Computed values

With LDA, we obtain for ordered Mg0.5Zn0.5S0.5Se0.5 (P3m1) a calculated smallest direct gap of 1.553 eV.